Calculated properties

aqueous In-P scission with HF as the etching species (In(OH)2(H2O)-PH2 cluster for InP), 1 extra explicit water, etchant concentration 1 mol dm⁻³, route on which the metal binds the new group first
functional: LC-ωPBE-D3(BJ)/SMD//B3LYP-D4
remark: this method missed its lab check; the metal has fewer neighbors than in many solids, so may react far more easily than its film; the metal may hold too few waters; ωB97M-V's barriers on metals are below measured ones
Gibbs energy barrier at 25 °C (largest rise from the reactants or any minimum reached first, even off the path): 78.3 kJ/mol
log10 of the Eyring rate per bond in s⁻¹ (25 °C, 1 mol/L of etchant): -0.9

aqueous-phase hydrolysis of the Sc-O linkage by H3O⁺ in the Sc(OH)F(H2O)-OSc(OH)2(H2O) cluster representing Sc2O3, 3 extra explicit H2O, [etchant] = 1 M, hydrolysis pathway
functional: ωB97M-V/SMD//B3LYP-D4
remark: this method missed its lab check; the metal has fewer neighbors than in many solids, so may react far more easily than its film; the metal may hold too few waters; ωB97M-V's barriers on metals are below measured ones; forms with a further bridge, which can be much lower, were left out
Gibbs energy barrier at 25 °C (largest rise from the reactants or any minimum reached first): 47.7 kJ/mol
log10 of the Eyring rate per bond in s⁻¹ (25 °C, 1 mol/L of etchant): 4.4

aqueous cleavage of the Si-O bond of SiH2(SiH3)-OH (a cluster model of silicon) by acid hydrolysis with H3O⁺, 3 added explicit waters, c(etchant) = 1 mol/L, along the associative path
functional: DLPNO-CCSD(T)/CBS//B3LYP-D4 plus ωB97M-V/SMD solvation
remark: this method missed its lab check; probably too high, as the hydronium must stay beside the bond
Gibbs energy barrier at 25 °C (largest rise from the reactants or any minimum reached first): 52.6 kJ/mol
log10 of the Eyring rate per bond in s⁻¹ (25 °C, 1 mol/L of etchant): 3.6

HF2⁻/NH4⁺-driven aqueous cleavage of the Si-O bond in the SiO_xN_y model cluster Si(NH2)(OH)2-OSiH3, with 3 extra waters treated explicitly, 1 mol L⁻¹ preassembled etchant, via an associative path other than the lowest path identified
functional: ωB97M-V/C-PCM//B3LYP-D4
remark: this method missed its lab check; the vibrations don't confirm a saddle
Gibbs energy barrier at 25 °C (largest rise from the reactants or any minimum reached first): 75.3 kJ/mol

aqueous Zn-S scission with HBr as the etching species (Zn(OH)(H2O)2-SH cluster for ZnS), pathway via initial coordination of the entering group to the metal, an alternative to the lowest one located, 3 additional explicit waters, preassembled etchant at 1 mol/L
functional: LC-ωPBE-D3(BJ)/SMD//B3LYP-D4
remark: this method missed its lab check; the metal has fewer neighbors than in many solids, so may react far more easily than its film; the metal may hold too few waters; ωB97M-V's barriers on metals are below measured ones
Gibbs energy barrier at 25 °C (largest rise from the reactants or any minimum reached first): 69.3 kJ/mol

aqueous Si-O scission with H3PO4 as the etching species (SiF3-OGe(OH)3 cluster for SiGe oxide), 3 added explicit waters, c(etchant) = 1 mol/L, along the associative path
functional: LC-ωPBE-D3(BJ)/SMD//B3LYP-D4
remark: this method missed its lab check
Gibbs energy barrier at 25 °C (largest rise from the reactants or any minimum reached first): 40.6 kJ/mol
log10 of the Eyring rate per bond in s⁻¹ (25 °C, 1 mol/L of etchant): 5.7

the aqueous cleavage of the Si-N bond of Si(NH2)3-NH2 (a cluster model of silicon nitride) by water, 2 further explicit waters, in pure water, associative path
functional: r2SCAN-D4/SMD//B3LYP-D4
remark: this method missed its lab check; ωB97M-V's Si-N barriers are far below those from measured etch rates
Gibbs energy barrier at 25 °C (largest rise from the reactants or any minimum reached first): 67.9 kJ/mol
log10 of the Eyring rate per bond in s⁻¹ (25 °C, in pure water): 0.9

wet-chemical oxidation of the Si-H bond of edge Si(OH)-H on an H-capped Si₁₀ cluster approximating a Si(100) surface, by H2O2 with added NH3, in water, nonconcerted oxidation, 3 additional explicit H₂O, 1 M preformed etchant complex
functional: LC-ωPBE-D3(BJ)/SMD//B3LYP-D4
remark: this method missed its lab check
Gibbs energy barrier at 25 °C (largest rise from the reactants or any minimum reached first): 106.0 kJ/mol
log10 of the Eyring rate per bond in s⁻¹ (25 °C, 1 mol/L of preassociated etchant): -5.8

oxidation of the Si–H bond in the silicon cluster model Si(SiH3)3–H by aqueous H2O2, +4 explicit H2O, 1 M etchant, 1-step oxidation, alternative to the lowest route found
functional: ωB97M-V/SMD//B3LYP-D4
remark: this method missed its lab check
Gibbs energy barrier at 25 °C (largest rise from the reactants or any minimum reached first): 146.2 kJ/mol

aqueous cleavage of the Si-C bond of SiH-CH2 at a corner of the cage Si4(CH2)6, whose other corners bear H (a cluster model of SiC) by water, pure water, 3 explicit water molecules added, direct adduct-free alternative to the lowest pathway identified
functional: ωB97M-V/C-PCM//B3LYP-D4
remark: this method missed its lab check
Gibbs energy barrier at 25 °C (largest rise from the reactants or any minimum reached first): 234.5 kJ/mol

aqueous Si-O scission with H3PO4 as the etching species (Si(OH)3-OSi(OH)2F cluster for SiO2), with 3 extra explicit water molecules and 1 M etchant, via an associative route other than the lowest route identified
functional: ωB97M-V/SMD//B3LYP-D4
remark: this method missed its lab check
Gibbs energy barrier at 25 °C (largest rise from the reactants or any minimum reached first): 82.7 kJ/mol

aqueous-phase reaction of OH⁻ with Si(SiH3)(OH)2-SiH3 (Si cluster model) that breaks the Si-Si bond, no extra explicit H2O, [etchant] = 1 M, associative mechanism
functional: ωB97M-V/SMD//B3LYP-D4
remark: this method missed its lab check; with so few waters the barrier may be far off
Gibbs energy barrier at 25 °C (largest rise from the reactants or any minimum reached first): 52.3 kJ/mol
log10 of the Eyring rate per bond in s⁻¹ (25 °C, 1 mol/L of etchant): 3.6

the aqueous cleavage of the Si-N bond of Si(OH)3-NHSiF3 (a cluster model of silicon nitride) by OH⁻, 3 further explicit waters, etchant at 1 mol/L, associative path
functional: ωB97M-V/C-PCM//B3LYP-D4
remark: this method missed its lab check; ωB97M-V's Si-N barriers are far below those from measured etch rates
Gibbs energy barrier at 25 °C (largest rise from the reactants or any minimum reached first): 59.1 kJ/mol
log10 of the Eyring rate per bond in s⁻¹ (25 °C, 1 mol/L of etchant): 2.4

aqueous cleavage of the Si-Si bond of SiH2(NH2)-SiH3 (a cluster model of silicon-rich nitride) by water, neat H₂O, associative path, 3 added explicit H₂O
functional: ωB97M-V/SMD//B3LYP-D4
remark: this method missed its lab check
Gibbs energy barrier at 25 °C (largest rise from the reactants or any minimum reached first): 71.7 kJ/mol
log10 of the Eyring rate per bond in s⁻¹ (25 °C, in pure water): 0.2

Si(OH)3-Si(OH)3 silicon cluster model with its Si-Si bond oxidized by HO2⁻ in aqueous solution, 3 additional explicit water molecules, 1 M etchant, stepwise oxidation
functional: PBE0-D3(BJ)/SMD//B3LYP-D4
remark: this method missed its lab check
Gibbs energy barrier at 25 °C (largest rise from the reactants or any minimum reached first): 28.8 kJ/mol
log10 of the Eyring rate per bond in s⁻¹ (25 °C, 1 mol/L of etchant): 7.8

aqueous cleavage of the Si-Si bond of SiH(OSiH3)2-SiH3 (a cluster model of silicon's native oxide) by HF with H3O⁺, extra explicit H2O: 3, etchant: 1 mol/L, preassociated, mechanism: associative
functional: PBE0-D3(BJ)/SMD//B3LYP-D4
remark: this method missed its lab check
Gibbs energy barrier at 25 °C (largest rise from the reactants or any minimum reached first): 125.0 kJ/mol
log10 of the Eyring rate per bond in s⁻¹ (25 °C, 1 mol/L of preassociated etchant): -9.1

the aqueous cleavage of the Si-C bond of Si(OH)2F-CH3 (a cluster model of a low-k organosilicate) by water (helped by NH3), 3 further explicit waters, etchant at 1 mol/L, associative path
functional: DLPNO-CCSD(T)/CBS//B3LYP-D4 plus ωB97M-V/SMD solvation
remark: this method missed its lab check
Gibbs energy barrier at 25 °C (largest rise from the reactants or any minimum reached first): 161.1 kJ/mol
log10 of the Eyring rate per bond in s⁻¹ (25 °C, 1 mol/L of etchant): -15.4

neutral aqueous hydrolysis of SiF3–OSi(OH)3 (a cluster mimicking SiO2) at the Si–O bond, neat H₂O, associative path, 2 added explicit H₂O
functional: ωB97M-V/C-PCM//B3LYP-D4
remark: this method missed its lab check
Gibbs energy barrier at 25 °C (largest rise from the reactants or any minimum reached first): 36.1 kJ/mol
log10 of the Eyring rate per bond in s⁻¹ (25 °C, in pure water): 6.5

aqueous-phase hydrolysis of the W-O linkage by H3O⁺ in the WO2(OH)-OWO2OH cluster representing WO3, etchant at 1 mol/L, no additional explicit waters, hydrolysis path
functional: ωB97M-V/C-PCM//B3LYP-D4
remark: this method missed its lab check; rough, as its top isn't a saddle; the metal has fewer neighbors than in many solids, so may react far more easily than its film; the metal may hold too few waters; with so few waters the barrier may be far off; ωB97M-V's barriers on metals are below measured ones; forms with a further bridge, which can be much lower, were left out
Gibbs energy barrier at 25 °C (largest rise from the reactants or any minimum reached first): 74.8 kJ/mol
log10 of the Eyring rate per bond in s⁻¹ (25 °C, 1 mol/L of etchant): -0.3

breaking of the silicon–silicon bond in SiH3-SiH3 (a molecular model of silicon) by the HF2⁻ ion in water, with 6 extra explicit water molecules and 1 M etchant, via an associative route other than the lowest route identified
functional: r2SCAN-D4/SMD//B3LYP-D4
remark: this method missed its lab check
Gibbs energy barrier at 25 °C (largest rise from the reactants or any minimum reached first): 102.3 kJ/mol

cleavage of the Si(OH)2-O Si-O bond in ring Si(OH)2O(SiH2O)3 (SiO2 cluster model) by water with the help of NH3, in water, 3 added explicit waters, c(etchant) = 1 mol/L, along the associative path
functional: ωB97M-V/SMD//B3LYP-D4
remark: this method missed its lab check
Gibbs energy barrier at 25 °C (largest rise from the reactants or any minimum reached first): 62.6 kJ/mol
log10 of the Eyring rate per bond in s⁻¹ (25 °C, 1 mol/L of etchant): 1.8
log10 of the second-order Eyring rate constant per bond in L mol⁻¹ s⁻¹ (25 °C, dilute limit): 1.8

Si–O bond cleavage in Si(OH)2F-OSi(OH)3 (a cluster model of SiO2) by HF2⁻ in aqueous solution, 1 additional explicit water molecule(s), etchant 1 mol/L, associative pathway
functional: r2SCAN-D4/SMD//B3LYP-D4
remark: this method missed its lab check; with so few waters the barrier may be far off
Gibbs energy barrier at 25 °C (largest rise from the reactants or any minimum reached first): 38.2 kJ/mol
log10 of the Eyring rate per bond in s⁻¹ (25 °C, 1 mol/L of etchant): 6.1

neutral aqueous hydrolysis of Si(GeH3)(OH)2–GeH3 (a cluster mimicking SiGe) at the Si–Ge bond, 1 additional explicit water molecule(s), neat water, direct mechanism without adduct
functional: ωB97M-V/C-PCM//B3LYP-D4
remark: this method missed its lab check; ωB97M-V's barriers for Ge and SiGe are far above those from measured etch rates
Gibbs energy barrier at 25 °C (largest rise from the reactants or any minimum reached first): 93.7 kJ/mol
log10 of the Eyring rate per bond in s⁻¹ (25 °C, in pure water): -3.6

attack of H3PO4(aq) that breaks the Si–N bond of SiF3-NHSiH3 (a cluster representing silicon nitride), 1 further explicit water, [etchant] = 1 M, associative path, not the lowest found
functional: ωB97M-V/SMD//B3LYP-D4
remark: this method missed its lab check; ωB97M-V's Si-N barriers are far below those from measured etch rates
Gibbs energy barrier at 25 °C (largest rise from the reactants or any minimum reached first): 51.9 kJ/mol